First-principles data

[DFT-PBEsol] Ni3Pd3InSn (space group Pm, no. 6): DOS near E_F (about ±0.2 eV) = 0.793 states/eV per atom
[DFT (LDA)] PdAl2 (space group Fm-3m, no. 225), P = 8 GPa: DOS near E_F (about ±0.2 eV) = 0.367 states/eV per atom, mean Fermi speed = 10.79 10⁵ m/s
[DFT-r2SCAN] Ca2Ni4AgSb3 (space group P-4m2, no. 115): DOS near E_F (about ±0.2 eV) = 0.506 states/eV per atom
[DFT-PBEsol] CrCu2Pd (space group Fm-3m, no. 225) (remark: not the ground state): DOS near E_F (about ±0.2 eV) = 1.002 states/eV per atom, mean Fermi speed = 2.653 10⁵ m/s, spin polarization near the Fermi level = 51.11 %, C11 = 147.9 GPa, C12 = 157.8 GPa, C44 = 106.9 GPa
[SCAN] Y2WMoSi2C (space group Cm, no. 8), uniaxial strain ∥ [001]: +2%: DOS near E_F (about ±0.2 eV) = 0.241 states/eV per atom
[DFT-r2SCAN] CoCu7 (space group P-6m2, no. 187), at the lattice parameters of Cu7Ag: DOS near E_F (about ±0.2 eV) = 0.447 states/eV per atom, spin polarization near the Fermi level = -20.11 %, highest spin moment of any atom = 1.915 Bohr magnetons
[DFT-r2SCAN] Ca3Au2AgTl3 (space group P-62m, no. 189), +3% biaxial strain in (0001), no Poisson relaxation (remark: doubtful): DOS near E_F (about ±0.2 eV) = 0.525 states/eV per atom, E_strain = 16.22 meV atom⁻¹
[DFT-PBEsol] ordered Cs1.5Rb0.5KBi (space group P3m1, no. 156): DOS near E_F (about ±0.2 eV) = 0.555 states/eV per atom
[optB86b-vdW] Mn2PbAl (space group P4/mmm), on the lattice of Mn2GaAl: DOS near E_F (about ±0.2 eV) = 0.918 states/eV per atom, mean Fermi speed = 2.871 10⁵ m/s, spin polarization near the Fermi level = -67.94 %, highest spin moment of any atom = 1.243 Bohr magnetons
[DFT-r2SCAN] TaTi2Si2C5 (space group P3m1): DOS near E_F (about ±0.2 eV) = 0.369 states/eV per atom, polycrystalline shear modulus in the Voigt-Reuss-Hill approximation = 79.47 GPa, Young's modulus (Voigt–Reuss–Hill average) = 209.4 GPa, C11 = 339.0 GPa, C12 = 120.6 GPa, C13 = 122.1 GPa
[DFT-HSE06] MgYCu2 (space group Fm-3m, no. 225): DOS near E_F (about ±0.2 eV) = 0.712 states/eV per atom, mean Fermi speed = 5.406 10⁵ m/s
[WC] Pt3AgZn2 (space group P4/mmm, no. 123): DOS near E_F (about ±0.2 eV) = 0.295 states/eV per atom
[DFT-PBEsol] Cu3Co (space group Immm): DOS near E_F (about ±0.2 eV) = 0.949 states/eV per atom, mean Fermi speed = 2.622 10⁵ m/s, spin polarization near the Fermi level = -61.93 %, highest spin moment of any atom = 1.349 Bohr magnetons
[DFT-PBEsol] NbIr (space group P4/mmm, no. 123), -2.4% biaxial strain in (100), no Poisson relaxation: DOS near E_F (about ±0.2 eV) = 0.745 states/eV per atom, mean Fermi speed = 6.623 10⁵ m/s, E_strain = 42.20 meV atom⁻¹, average of the two in-plane principal stresses (tension taken as positive) = -18.73 GPa
[MS0] Au6CdBi (space group Pmm2): DOS near E_F (about ±0.2 eV) = 0.231 states/eV per atom
[HLE17] NpAu2Ge2 (space group I4/mmm), +0.75% uniaxial strain along [100] (remark: not the ground state; doubtful: the cells may be in different spin or electronic states, so their differences needn't come from the stated change): DOS near E_F (about ±0.2 eV) = 0.807 states/eV per atom, spin polarization near the Fermi level = 64.74 %, highest spin moment of any atom = 4.400 Bohr magnetons
[SG4] La4Zn2Mg (space group R-3m, no. 166): DOS near E_F (about ±0.2 eV) = 1.160 states/eV per atom
[DFT-r2SCAN] Pt2In3 (space group P-3m1, no. 164), uniaxial strain ∥ [11-20]: -2%: DOS near E_F (about ±0.2 eV) = 0.222 states/eV per atom, σ (uniaxial, tension positive) = -1.907 GPa
[DFT-PBEsol] Ge3Si2C (space group P3m1): DOS near E_F (about ±0.2 eV) = 0.140 states/eV per atom
[DFT-PBEsol] Ti2InN (space group R3m, no. 160), -1.5% equibiaxial strain in (11-20): DOS near E_F (about ±0.2 eV) = 0.572 states/eV per atom, mean Fermi speed = 2.670 10⁵ m/s, E_strain = 6.360 meV atom⁻¹, average of the two in-plane principal stresses (tension taken as positive) = -4.826 GPa
[DFT-PBEsol] Fe2CoGe (space group F-43m), -2% biaxial strain in the (110) plane: DOS near E_F (about ±0.2 eV) = 0.460 states/eV per atom, mean Fermi speed = 3.846 10⁵ m/s, spin polarization near the Fermi level = 31.74 %, highest spin moment of any atom = 2.593 Bohr magnetons, MAE per atom (> 0 for easy axis) = 0.013 meV atom⁻¹, magnetocrystalline anisotropy constant K (K > 0 for an easy axis) = 0.189 MJ/m³
[DFT-HSE06] La6FeBi2 (space group P-62m, no. 189), at the lattice parameters of Y6FeBi2: DOS near E_F (about ±0.2 eV) = 1.312 states/eV per atom
[TASK] Zn7Cu (space group Fmmm) (remark: doubtful: the k-mesh, or the interpolation on it, may be too coarse): DOS near E_F (about ±0.2 eV) = 0.269 states/eV per atom
[DFT-r2SCAN] Co6SiSb (space group P4/mmm, no. 123), -2.25% strain along the [001] axis, no transverse cell relaxation: DOS near E_F (about ±0.2 eV) = 0.861 states/eV per atom, spin polarization near the Fermi level = -71.79 %, highest spin moment of any atom = 1.835 Bohr magnetons
[DFT (LDA)] UNi2In (space group Fm-3m), +3.6% biaxial strain in the (001) plane: DOS near E_F (about ±0.2 eV) = 1.541 states/eV per atom, mean Fermi speed = 1.714 10⁵ m/s, E_strain = 33.03 meV atom⁻¹, average of the two in-plane principal stresses (tension taken as positive) = 9.059 GPa
[DFT-PBEsol] RbTaBr3 (space group P6_3/mmc, no. 194) (remark: doubtful: a missing or small moment may come from starting with too little spin, or none): DOS near E_F (about ±0.2 eV) = 0.081 states/eV per atom
[DFT (LDA)] Ta2Fe3Al (space group P4/mmm): DOS near E_F (about ±0.2 eV) = 0.762 states/eV per atom, spin polarization near the Fermi level = 54.56 %, highest spin moment of any atom = 0.824 Bohr magnetons
[SCAN] Ir4ZnGa3 (space group P4/mmm, no. 123): DOS near E_F (about ±0.2 eV) = 0.134 states/eV per atom
[DFT-PBEsol] In3Ba2SrAsSb2 (space group Amm2, no. 38), at the lattice parameters of Na3Ba2SrAsSb2: DOS near E_F (about ±0.2 eV) = 0.528 states/eV per atom
[DFT-HSE06] ordered Cd0.5Zn2.5Ga2 (space group R-3m, no. 166): DOS near E_F (about ±0.2 eV) = 0.230 states/eV per atom
[DFT-r2SCAN] Sc2Cr2CSi2 (space group C2/m, no. 12), P = 4 GPa: DOS near E_F (about ±0.2 eV) = 0.333 states/eV per atom
[r2SCAN+SOC] CaRh3Sn2 (space group P6/mmm, no. 191), at the lattice parameters of CaRh3Ge2 (remark: doubtful): DOS near E_F (about ±0.2 eV) = 0.243 states/eV per atom